Calculated properties

Cd2ZnSeTe2 in I-4m2, +1.2% shear strain between [001] and [100] by HSE06 (remark: without LO-TO splitting) => highest-frequency Γ mode without LO–TO splitting 186 1/cm
Cd2InBiO6 in R3 by PBE0+SOC => calculated lowest direct bandgap 2.168 eV, arithmetic mean of the Voigt and Reuss shear moduli 61.50 GPa, modulus of elasticity (Hill average) 162.6 GPa, elastic stiffness constant C11 268.0 GPa, elastic stiffness constant C12 139.4 GPa, elastic stiffness constant C13 101.6 GPa
VGe3S8 in Immm by r2SCAN (remark: not the ground state; doubtful: the cell and its end members may not have kept one structure) => enthalpy of mixing ΔH_mix from the P42/mnm end members VS2 and GeS2 -4.695 meV atom⁻¹
VMnFeSn in F-43m, on the lattice of TaMnFeSn by r2SCAN (remark: doubtful: the cells may be in different spin or electronic states, so their differences needn't come from the stated change; without LO-TO splitting) => highest-frequency Γ mode without LO–TO splitting 246 1/cm
Cu2AuBiSe4 in I-42m by BEEF-vdW => volume per atom 26 Å³/atom
RbScSnBr6 in P312 by LDA (remark: doubtful) => m_e* 6.17 m₀
BaHfN2 in P4/nmm by r2SCAN => volume per atom 18 Å³/atom
Mg4ZrAg in P4/mmm by SCAN => DOS within ~0.2 eV of E_F 0.501 states/eV per atom